DFT results

non-crystalline SiO2 carrying 4.1 OH per nm² of surface, N atom (in C12H34N4Zr; bonded to 2 C and Zr; one of 2 alike) of reacted Zr(NEtMe)4 (turned into C12H34N4Zr (with H2 from the slab, on O)), coverage 0.69 per nm² by r2SCAN+rVV10 (remark: one small patch, and a learned potential made the glass; the surface is metastable, as it has a lower form; other products may be lower) -> distance from N to its nearest bonded C neighbour 1.45 Å, largest bond length d(N–C) 1.46 Å, N–Zr bond length 2.03 Å, z − z(top heavy atom of the adsorbate-free surface) 2.0 Å
0.25 ML O(hcp)/Ru(0001)-(2×2), N atom (bonded to 2 C and Si) of intact adsorbed SiH3(NiPr2), coverage 0.99 per nm² by r2SCAN+rVV10 (remark: at best metastable, as a reacted form is lower) -> distance from N to its nearest bonded C neighbour 1.47 Å, largest bond length d(N–C) 1.48 Å, N–Si bond length 1.70 Å, z − z(top heavy atom of the adsorbate-free surface) 3.0 Å